Within r2SCAN meta-GGA, an O atom (bonded to 1 In, 1 Ga and 1 Zn at 1.87 to 2.12 Å) in amorphous phase of In-Ga-Zn-O with 2:1:2 cation stoichiometry (defect-free, melt-quenched sample 5) (remark: such values missed their lab check; a learned potential made the glass) is found to have a ¹⁷O quadrupolar coupling constant C_Q of 5.52 MHz and an electric field gradient asymmetry parameter of 0.82.

Within ωB97M-V//ωB97X-D3(BJ), the vapor-phase conversion of Si(CH2CH3)(CH3)3 and Zn(C2H5)2 into Si(CH2CH3)2(CH3)2 and Zn(C2H5)(CH3) by exchange of ligands (remark: not checked against measurements) is found to have an enthalpy change of the reaction at 298 K of -10.9 kJ/mol, a ΔG of reaction at 100 °C and 1 bar of -10.4 kJ/mol, a ΔG of reaction at 200 °C and 1 bar of -10.2 kJ/mol, a ΔG of reaction at 300 °C and 1 bar of -10.0 kJ/mol and a ΔG of reaction at 400 °C and 1 bar of -9.7 kJ/mol.

An In atom (bonded to 6 O at 2.09 to 2.24 Å) in amorphous In-Ga-Zn oxide (In:Ga:Zn = 1:1:4) (defect-free, quenched sample 5) was studied in HSE06 on r2SCAN geometries (remark: such values missed their lab check, which had only other elements; a learned potential made the glass), where its QCC C_Q for In-115 equals -174 MHz.

Within r2SCAN meta-GGA, an Ar_i center in CoSi2 (Fm-3m, no. 225) (minimum-energy configuration, Ar_Co plus kicked-out Co, Ar coordination 8 Si + 1 Co, off-lattice host Co) is found to have an Ar Bader charge of -0.22 e and an Ar Bader volume of 16.6 Å³.

Within ωB97M-V//ωB97X-D3(BJ), the gas-phase product complex Al(N(CH3)2)2(CH3S)·HN(CH3)2 from the protonolysis Al(N(CH3)2)3 + CH3SH (singlet state) (remark: not checked against measurements) is found to have a ΔH_298 with respect to the isolated reactants of -133.5 kJ/mol.

An Al atom (bonded to 4 O at 1.79 to 2.11 Å and 1 N at 1.84 Å; bonded to the added N; 3.6 Å into the amorphous Al2O3 from the interface) at an O vacancy with added N (charge -1; 5.4 Å into the amorphous Al2O3 from the interface) in a stack of amorphous InGa3Zn2O8 with an amorphous Al2O3 overlayer was studied in r2SCAN ΔSCF on HSE06 geometries (remark: atoms' shifts narrowly missed their lab check; one small model of the interface; includes a wider rearrangement of the stack; the frozen core made Al's shifts 12% off in test molecules), where its ΔEB(Al 2p) referenced to the average line position inside the a-Al2O3 layer without the defect equals -0.21 eV.

Ge(GeH3)(SiH3)2-H(aq) (initial state, bond at the dash not yet attacked) was studied in B3LYP-D4/C-PCM, where its Ge–H distance to the leaving group equals 1.547 Å.

Vacancy-mediated tantalum diffusion in OsAl (Pm-3m, no. 221) (starting from Ta_Os + V_Os, lowest-energy pair with Ta moved to the Al site) was studied in r2SCAN meta-GGA, where its QB(Ta, TS) from Bader charge analysis equals 1.23 e, its m_Ta at the TS equals 0 μB, its V_rel (saddle point) equals 11.4 Å³, its d_min(Ta-Os) at the TS equals 2.47 Å and its d_min(Ta-Al) at the TS equals 2.81 Å.